Relaxed structures from a DFT study of Sn on Al's site at the threading edge (a-type) dislocation in AlN (P63mc)

They can include metastable forms and reference structures, such as a clean host or a free molecule. Learned potentials proposed many of the starting structures, and made any amorphous part.

The defect in the dipole's cell (Al339N340Sn, charge +1), relaxed in r2SCAN:
680
Lattice="26.4386 0 -0.0002 1.6211 26.9622 -0.0001 0 0 9.9566" pbc="T T T"
Al 20.335 21.922 0.028
Al 23.967 21.884 0.013
Al 22.19 16.137 0.066
Al 20.927 19.083 0.076
Al 23.467 19.061 0.073
N 8.981 9.063 1.818
N 18.918 0.207 1.899
N 22.187 0.179 1.898
N 15.621 0.345 1.899
N 25.481 0.262 1.897
N 2.368 0.42 1.896
N 12.298 0.539 1.899
N 5.696 0.586 1.897
N 8.996 0.648 1.899
N 20.568 2.831 1.893
N 23.809 2.843 1.893
N 0.642 2.939 1.894
N 17.322 2.904 1.895
N 3.959 3.102 1.896
N 14.032 3.061 1.897
N 7.323 3.302 1.9
N 10.679 3.28 1.9
N 19.005 5.52 1.891
N 22.189 5.484 1.889
N 25.381 5.529 1.89
N 15.801 5.636 1.895
N 2.169 5.654 1.895
N 12.526 5.845 1.903
N 5.464 5.872 1.903
N 8.984 6.247 1.929
N 20.658 8.185 1.882
N 23.725 8.186 1.881
N 17.612 8.283 1.882
N 26.779 8.286 1.881
N 3.334 8.479 1.877
N 14.625 8.467 1.879
N 11.752 8.741 1.855
N 6.204 8.766 1.853
N 19.209 10.948 1.875
N 22.191 10.876 1.875
N 25.177 10.944 1.874
N 1.679 11.144 1.876
N 16.272 11.145 1.877
N 4.583 11.39 1.869
N 13.369 11.379 1.87
N 7.482 11.63 1.854
N 10.478 11.624 1.855
N 20.716 13.595 1.867
N 23.666 13.588 1.866
N 17.811 13.82 1.878
N 26.575 13.808 1.876
N 3.047 14.046 1.875
N 14.901 14.048 1.876
N 5.979 14.25 1.868
N 11.974 14.248 1.869
N 8.978 14.318 1.866
N 22.191 16.207 1.906
N 19.338 16.474 1.87
N 25.046 16.451 1.867
N 1.504 16.706 1.878
N 16.439 16.72 1.88
N 4.455 16.894 1.875
N 13.492 16.9 1.876
N 7.462 16.991 1.874
N 10.49 16.993 1.874
N 20.909 19.134 1.921
N 23.481 19.114 1.917
N 26.295 19.349 1.873
N 18.079 19.375 1.878
N 2.833 19.523 1.879
N 15.104 19.544 1.882
N 5.888 19.635 1.88
N 12.058 19.646 1.881
N 8.975 19.678 1.881
N 23.93 21.834 1.907
N 20.396 21.858 1.911
N 27.315 22.047 1.901
N 17.033 22.089 1.903
N 4.151 22.209 1.892
N 13.782 22.246 1.894
N 7.373 22.304 1.89
N 10.575 22.318 1.89
N 22.167 24.473 1.906
N 25.493 24.541 1.903
N 18.843 24.59 1.905
N 2.396 24.715 1.897
N 15.516 24.79 1.899
N 5.704 24.872 1.895
N 12.233 24.928 1.896
N 8.976 24.955 1.895
Al 22.203 20.677 2.394
Al 18.932 2.018 2.474
Al 22.189 1.988 2.473
Al 25.462 2.065 2.474
Al 2.331 2.216 2.474
Al 15.649 2.153 2.474
Al 5.669 2.393 2.474
Al 12.324 2.351 2.474
Al 8.997 2.467 2.474
Al 20.589 4.63 2.475
Al 23.794 4.641 2.475
Al 0.582 4.733 2.476
Al 17.378 4.704 2.476
Al 3.856 4.893 2.478
Al 14.126 4.858 2.478
Al 7.223 5.099 2.495
Al 10.785 5.074 2.5
Al 19.103 7.314 2.479
Al 22.192 7.277 2.478
Al 25.285 7.323 2.478
Al 1.912 7.445 2.48
Al 16.047 7.43 2.48
Al 4.903 7.637 2.481
Al 13.06 7.616 2.482
Al 7.718 7.942 2.489
Al 10.229 7.921 2.486
Al 20.679 9.97 2.478
Al 23.704 9.97 2.478
Al 17.68 10.074 2.478
Al 26.708 10.077 2.478
Al 3.217 10.276 2.475
Al 14.738 10.267 2.476
Al 6.114 10.539 2.471
Al 11.839 10.521 2.47
Al 8.978 10.763 2.468
Al 22.19 12.646 2.478
Al 19.202 12.724 2.477
Al 25.181 12.719 2.477
Al 1.667 12.937 2.475
Al 16.283 12.94 2.476
Al 4.577 13.176 2.473
Al 13.374 13.169 2.473
Al 7.495 13.38 2.474
Al 10.459 13.376 2.474
Al 20.683 15.345 2.485
Al 23.695 15.337 2.484
Al 17.809 15.609 2.478
Al 26.575 15.594 2.477
Al 3.041 15.837 2.475
Al 14.906 15.841 2.476
Al 5.985 16.023 2.475
Al 11.965 16.023 2.475
Al 8.976 16.088 2.474
Al 22.189 17.946 2.494
Al 24.974 18.225 2.481
Al 19.407 18.254 2.484
Al 1.407 18.499 2.474
Al 16.531 18.516 2.476
Al 4.395 18.678 2.474
Al 13.548 18.686 2.475
Al 7.443 18.772 2.473
Al 10.507 18.774 2.474
Al 18.619 21.118 2.458
Al 25.724 21.085 2.453
Al 2.575 21.296 2.468
Al 15.348 21.321 2.47
Al 5.791 21.417 2.471
Al 12.153 21.431 2.472
Al 8.976 21.463 2.472
Al 23.844 23.645 2.464
Al 20.484 23.668 2.466
Al 27.212 23.836 2.471
Al 17.128 23.885 2.472
Al 4.089 23.997 2.472
Al 13.839 24.039 2.473
Al 7.357 24.095 2.472
Al 10.596 24.111 2.473
Al 22.169 26.3 2.472
Al 18.866 26.407 2.472
Al 25.47 26.354 2.472
Al 2.36 26.511 2.473
Al 15.543 26.596 2.473
Al 5.684 26.67 2.472
Al 12.247 26.733 2.473
Al 8.977 26.758 2.472
N 7.688 7.848 4.34
N 10.262 7.833 4.34
N 8.978 10.733 4.326
N 18.931 2.036 4.385
N 22.19 2.006 4.384
N 25.463 2.088 4.383
N 2.332 2.245 4.384
N 15.647 2.175 4.386
N 5.673 2.42 4.389
N 12.319 2.375 4.39
N 8.997 2.49 4.39
N 20.59 4.642 4.379
N 17.382 4.716 4.381
N 23.793 4.655 4.378
N 0.578 4.751 4.38
N 3.851 4.914 4.384
N 14.13 4.876 4.385
N 7.235 5.129 4.392
N 10.766 5.108 4.392
N 19.108 7.313 4.37
N 22.192 7.28 4.37
N 25.28 7.323 4.369
N 1.897 7.437 4.367
N 16.062 7.419 4.368
N 4.87 7.612 4.361
N 13.092 7.59 4.362
N 20.677 9.963 4.365
N 23.706 9.964 4.365
N 17.674 10.059 4.365
N 26.714 10.063 4.364
N 14.734 10.247 4.365
N 3.221 10.257 4.364
N 6.117 10.511 4.351
N 11.836 10.492 4.353
N 22.189 12.635 4.361
N 19.188 12.705 4.361
N 25.194 12.701 4.36
N 1.679 12.918 4.365
N 16.271 12.921 4.367
N 13.362 13.148 4.362
N 4.588 13.156 4.361
N 7.502 13.361 4.35
N 10.452 13.356 4.351
N 20.671 15.317 4.352
N 23.705 15.309 4.35
N 17.804 15.59 4.369
N 26.581 15.575 4.366
N 3.046 15.82 4.365
N 14.9 15.823 4.367
N 5.99 16.011 4.361
N 11.96 16.009 4.362
N 8.976 16.078 4.36
N 22.188 17.885 4.371
N 19.413 18.225 4.361
N 24.97 18.193 4.356
N 1.397 18.485 4.367
N 16.541 18.501 4.37
N 4.389 18.672 4.37
N 13.554 18.678 4.371
N 7.442 18.77 4.369
N 10.509 18.771 4.37
N 22.205 20.7 4.417
N 18.642 21.121 4.403
N 25.697 21.088 4.401
N 2.558 21.306 4.387
N 15.365 21.327 4.389
N 5.785 21.429 4.38
N 12.16 21.439 4.381
N 8.977 21.473 4.378
N 20.482 23.692 4.392
N 23.843 23.667 4.39
N 17.131 23.904 4.39
N 27.207 23.859 4.387
N 4.086 24.02 4.385
N 7.358 24.115 4.383
N 10.597 24.128 4.383
N 13.842 24.057 4.386
N 22.168 26.316 4.39
N 18.864 26.428 4.389
N 25.471 26.377 4.387
N 2.36 26.54 4.385
N 15.54 26.62 4.388
N 5.686 26.697 4.386
N 8.978 26.781 4.386
N 12.246 26.755 4.387
Al 5.45 5.88 4.937
Al 12.536 5.852 4.938
Al 8.979 6.303 4.859
Al 8.98 9.003 4.938
Al 22.19 16.143 4.911
Al 20.933 19.085 4.928
Al 23.461 19.065 4.928
Al 18.914 0.237 4.963
Al 22.19 0.209 4.962
Al 25.487 0.296 4.962
Al 15.613 0.377 4.962
Al 2.373 0.454 4.962
Al 5.699 0.613 4.96
Al 12.292 0.567 4.96
Al 8.995 0.671 4.959
Al 17.32 2.927 4.961
Al 20.568 2.852 4.961
Al 23.811 2.867 4.961
Al 0.644 2.966 4.96
Al 3.959 3.13 4.957
Al 14.029 3.087 4.958
Al 7.323 3.328 4.951
Al 10.676 3.309 4.951
Al 19.009 5.529 4.96
Al 22.19 5.495 4.96
Al 25.379 5.54 4.959
Al 15.809 5.644 4.955
Al 2.16 5.665 4.954
Al 20.658 8.179 4.964
Al 23.726 8.18 4.964
Al 17.613 8.271 4.964
Al 26.779 8.277 4.963
Al 14.63 8.448 4.963
Al 3.329 8.462 4.962
Al 6.209 8.728 4.953
Al 11.747 8.704 4.953
Al 19.197 10.925 4.966
Al 22.191 10.857 4.967
Al 25.188 10.923 4.966
Al 1.692 11.121 4.964
Al 16.259 11.121 4.964
Al 4.598 11.365 4.961
Al 13.354 11.353 4.961
Al 7.494 11.6 4.958
Al 10.464 11.593 4.958
Al 20.701 13.558 4.97
Al 23.68 13.552 4.969
Al 17.792 13.791 4.965
Al 26.593 13.781 4.965
Al 3.066 14.022 4.963
Al 14.882 14.022 4.964
Al 5.995 14.228 4.962
Al 11.958 14.225 4.963
Al 8.978 14.301 4.961
Al 19.329 16.442 4.971
Al 25.055 16.42 4.971
Al 1.517 16.685 4.964
Al 16.426 16.698 4.966
Al 4.465 16.878 4.966
Al 13.482 16.883 4.967
Al 7.466 16.981 4.965
Al 10.486 16.982 4.965
Al 26.279 19.327 4.973
Al 18.094 19.351 4.975
Al 2.826 19.516 4.97
Al 15.111 19.534 4.971
Al 5.886 19.634 4.967
Al 12.06 19.644 4.968
Al 8.975 19.679 4.966
Al 20.345 21.922 5.002
Al 23.961 21.885 4.99
Al 17.025 22.115 4.973
Al 27.32 22.075 4.971
Al 4.152 22.229 4.967
Al 7.374 22.32 4.965
Al 10.575 22.332 4.965
Al 13.781 22.262 4.967
Al 22.168 24.507 4.966
Al 18.829 24.628 4.966
Al 25.504 24.579 4.965
Al 2.403 24.749 4.965
Al 15.507 24.819 4.965
Al 5.708 24.899 4.963
Al 12.229 24.949 4.963
Al 8.977 24.977 4.962
N 11.752 8.741 6.833
N 6.204 8.766 6.831
N 8.981 9.063 6.796
N 4.583 11.391 6.847
N 13.369 11.38 6.849
N 7.482 11.63 6.833
N 10.477 11.624 6.833
N 20.706 13.556 6.846
N 23.676 13.55 6.845
N 5.979 14.25 6.847
N 11.975 14.248 6.847
N 8.978 14.318 6.844
N 22.19 16.025 6.776
N 20.848 19.228 6.808
N 23.543 19.204 6.804
N 18.917 0.209 6.877
N 22.188 0.181 6.876
N 15.621 0.346 6.877
N 25.482 0.264 6.875
N 2.368 0.421 6.874
N 12.298 0.54 6.877
N 5.696 0.587 6.876
N 8.996 0.649 6.878
N 20.568 2.831 6.871
N 23.809 2.843 6.871
N 0.642 2.939 6.873
N 17.321 2.904 6.873
N 3.959 3.103 6.874
N 14.031 3.062 6.876
N 7.323 3.302 6.878
N 10.679 3.281 6.878
N 19.005 5.519 6.869
N 22.189 5.483 6.867
N 25.382 5.528 6.869
N 15.8 5.635 6.874
N 2.169 5.653 6.873
N 12.526 5.845 6.881
N 5.464 5.872 6.882
N 8.984 6.247 6.907
N 20.657 8.18 6.86
N 23.726 8.181 6.859
N 17.611 8.279 6.86
N 26.781 8.283 6.859
N 3.334 8.479 6.856
N 14.625 8.467 6.857
N 19.205 10.936 6.853
N 22.191 10.863 6.852
N 25.181 10.932 6.852
N 1.678 11.145 6.855
N 16.273 11.146 6.857
N 17.815 13.823 6.857
N 26.571 13.811 6.855
N 3.046 14.047 6.853
N 14.902 14.049 6.854
N 19.36 16.484 6.864
N 25.025 16.461 6.86
N 1.501 16.71 6.854
N 16.442 16.724 6.857
N 4.454 16.894 6.854
N 13.493 16.9 6.855
N 7.462 16.991 6.852
N 10.49 16.993 6.853
N 18.054 19.391 6.856
N 26.32 19.365 6.852
N 2.841 19.526 6.858
N 15.097 19.546 6.86
N 5.89 19.635 6.859
N 12.056 19.647 6.86
N 8.975 19.678 6.859
N 20.409 21.878 6.892
N 23.921 21.857 6.889
N 17.032 22.096 6.879
N 27.317 22.054 6.877
N 4.152 22.211 6.87
N 13.781 22.248 6.872
N 7.374 22.305 6.868
N 10.575 22.319 6.868
N 22.167 24.482 6.883
N 25.495 24.546 6.88
N 18.842 24.594 6.882
N 2.397 24.717 6.875
N 15.514 24.792 6.877
N 5.705 24.873 6.873
N 12.233 24.928 6.874
N 8.976 24.955 6.873
Al 6.114 10.539 7.449
Al 11.839 10.521 7.449
Al 8.978 10.763 7.447
Al 19.377 18.285 7.449
Al 25.004 18.255 7.446
Al 22.188 20.773 7.358
Al 18.612 21.131 7.436
Al 25.73 21.098 7.432
Al 2.577 21.298 7.446
Al 15.346 21.323 7.448
Al 5.792 21.418 7.449
Al 12.152 21.431 7.45
Al 8.976 21.463 7.45
Al 20.483 23.686 7.447
Al 23.846 23.663 7.446
Al 27.214 23.841 7.45
Al 18.931 2.02 7.452
Al 22.19 1.99 7.452
Al 25.462 2.066 7.452
Al 2.332 2.217 7.452
Al 15.648 2.154 7.452
Al 5.669 2.393 7.452
Al 12.324 2.351 7.453
Al 8.997 2.467 7.452
Al 20.588 4.629 7.453
Al 23.794 4.64 7.453
Al 0.583 4.733 7.454
Al 17.377 4.703 7.454
Al 3.857 4.893 7.456
Al 14.125 4.858 7.456
Al 7.223 5.099 7.473
Al 10.785 5.075 7.478
Al 19.102 7.312 7.457
Al 22.192 7.275 7.456
Al 25.286 7.32 7.457
Al 1.913 7.443 7.459
Al 16.046 7.428 7.459
Al 4.903 7.637 7.46
Al 13.06 7.617 7.46
Al 7.718 7.943 7.467
Al 10.229 7.921 7.464
Al 20.678 9.963 7.457
Al 23.706 9.964 7.456
Al 17.677 10.069 7.458
Al 26.712 10.071 7.457
Al 3.217 10.277 7.454
Al 14.737 10.268 7.454
Al 22.19 12.626 7.457
Al 19.192 12.705 7.458
Al 25.191 12.7 7.457
Al 1.667 12.939 7.453
Al 16.283 12.943 7.454
Al 4.576 13.177 7.451
Al 13.374 13.169 7.451
Al 7.495 13.38 7.452
Al 10.46 13.376 7.452
Al 20.66 15.287 7.467
Al 23.717 15.279 7.467
Al 17.81 15.615 7.456
Al 26.574 15.599 7.454
Al 3.039 15.838 7.453
Al 14.908 15.842 7.454
Al 5.985 16.023 7.453
Al 11.966 16.023 7.454
Al 8.976 16.088 7.453
Sn 22.187 17.886 7.458
Al 1.42 18.502 7.455
Al 16.518 18.519 7.457
Al 4.399 18.679 7.453
Al 13.544 18.686 7.454
Al 7.444 18.772 7.452
Al 10.506 18.774 7.452
Al 17.126 23.889 7.451
Al 4.089 23.998 7.45
Al 13.839 24.041 7.451
Al 7.357 24.095 7.45
Al 10.595 24.111 7.451
Al 22.169 26.306 7.45
Al 18.865 26.41 7.45
Al 25.472 26.358 7.45
Al 2.361 26.513 7.451
Al 15.542 26.597 7.451
Al 5.684 26.67 7.45
Al 12.247 26.733 7.451
Al 8.977 26.758 7.451
N 19.108 7.314 9.349
N 22.192 7.281 9.349
N 25.28 7.324 9.348
N 1.897 7.438 9.346
N 16.062 7.42 9.347
N 4.87 7.612 9.339
N 13.092 7.59 9.34
N 7.688 7.848 9.319
N 10.262 7.833 9.319
N 20.677 9.965 9.344
N 23.706 9.966 9.344
N 17.675 10.061 9.345
N 26.713 10.065 9.343
N 14.734 10.247 9.343
N 3.22 10.258 9.342
N 6.117 10.511 9.33
N 11.836 10.493 9.331
N 8.978 10.733 9.305
N 22.189 12.636 9.34
N 19.191 12.71 9.342
N 25.191 12.706 9.34
N 1.677 12.921 9.342
N 16.273 12.923 9.344
N 13.363 13.148 9.34
N 4.588 13.156 9.339
N 7.502 13.361 9.328
N 10.452 13.356 9.329
N 20.696 15.332 9.338
N 23.679 15.325 9.337
N 17.811 15.594 9.341
N 26.574 15.579 9.339
N 3.043 15.82 9.343
N 14.904 15.823 9.345
N 5.989 16.011 9.34
N 11.961 16.009 9.34
N 8.976 16.078 9.338
N 19.442 18.246 9.327
N 24.939 18.214 9.322
N 1.389 18.483 9.347
N 16.549 18.499 9.35
N 4.386 18.672 9.349
N 7.441 18.77 9.348
N 10.509 18.771 9.348
N 18.931 2.036 9.363
N 22.19 2.006 9.362
N 25.463 2.088 9.361
N 2.332 2.245 9.363
N 15.647 2.175 9.365
N 5.673 2.42 9.367
N 12.319 2.376 9.368
N 8.997 2.49 9.368
N 20.59 4.642 9.357
N 17.382 4.717 9.359
N 23.793 4.656 9.357
N 0.578 4.751 9.358
N 3.85 4.914 9.363
N 14.13 4.876 9.364
N 7.235 5.129 9.371
N 10.766 5.109 9.37
N 13.557 18.678 9.35
N 22.204 20.68 9.403
N 18.635 21.126 9.377
N 25.703 21.093 9.375
N 2.558 21.305 9.365
N 15.365 21.327 9.366
N 5.784 21.428 9.359
N 12.16 21.439 9.359
N 8.977 21.473 9.357
N 20.481 23.693 9.372
N 23.843 23.667 9.371
N 17.13 23.905 9.369
N 27.208 23.86 9.367
N 4.086 24.02 9.363
N 7.357 24.115 9.361
N 10.597 24.128 9.361
N 13.842 24.057 9.364
N 22.168 26.316 9.369
N 18.863 26.429 9.367
N 25.471 26.377 9.366
N 2.361 26.54 9.364
N 15.54 26.62 9.367
N 5.686 26.697 9.364
N 8.978 26.781 9.364
N 12.246 26.755 9.365
N 22.187 17.877 9.477
Al 8.979 6.303 9.838
Al 18.914 0.237 9.942
Al 22.19 0.209 9.941
Al 25.488 0.296 9.94
Al 15.613 0.377 9.941
Al 2.373 0.454 9.94
Al 5.699 0.613 9.938
Al 12.291 0.567 9.939
Al 8.995 0.671 9.937
Al 17.32 2.927 9.939
Al 20.569 2.853 9.94
Al 23.811 2.867 9.939
Al 0.644 2.966 9.938
Al 3.959 3.13 9.936
Al 14.029 3.087 9.936
Al 7.323 3.328 9.93
Al 10.676 3.309 9.93
Al 19.009 5.529 9.938
Al 22.19 5.495 9.939
Al 25.379 5.541 9.937
Al 15.809 5.644 9.934
Al 2.16 5.666 9.933
Al 5.45 5.88 9.915
Al 12.536 5.852 9.916
Al 20.658 8.18 9.943
Al 23.726 8.181 9.942
Al 17.613 8.272 9.943
Al 26.778 8.278 9.942
Al 14.63 8.449 9.941
Al 3.329 8.462 9.941
Al 6.21 8.728 9.931
Al 11.747 8.704 9.931
Al 8.98 9.003 9.917
Al 19.198 10.928 9.947
Al 22.191 10.859 9.947
Al 25.187 10.926 9.946
Al 1.692 11.123 9.942
Al 16.259 11.122 9.943
Al 4.598 11.365 9.939
Al 13.355 11.353 9.94
Al 7.494 11.6 9.936
Al 10.464 11.593 9.936
Al 17.793 13.795 9.945
Al 26.593 13.784 9.944
Al 3.066 14.022 9.942
Al 14.882 14.022 9.943
Al 5.994 14.228 9.941
Al 11.958 14.225 9.941
Al 8.978 14.301 9.939
Al 25.051 16.428 9.944
Al 19.333 16.45 9.945
Al 1.514 16.683 9.947
Al 16.429 16.696 9.948
Al 4.463 16.878 9.945
Al 13.483 16.882 9.946
Al 7.465 16.981 9.943
Al 10.486 16.982 9.943
Al 2.822 19.515 9.95
Al 5.885 19.634 9.946
Al 12.061 19.644 9.947
Al 8.975 19.678 9.945
Al 4.151 22.228 9.945
Al 7.374 22.319 9.943
Al 10.575 22.331 9.943
Al 13.781 22.261 9.945
Al 22.167 24.507 9.948
Al 18.828 24.629 9.947
Al 25.505 24.579 9.945
Al 2.403 24.749 9.944
Al 15.506 24.819 9.944
Al 5.708 24.899 9.942
Al 12.229 24.949 9.942
Al 8.977 24.976 9.941
Al 20.704 13.563 9.951
Al 23.677 13.558 9.951
Al 26.271 19.329 9.951
Al 18.101 19.354 9.954
Al 15.114 19.533 9.951
Al 17.023 22.115 9.953
Al 27.321 22.075 9.951
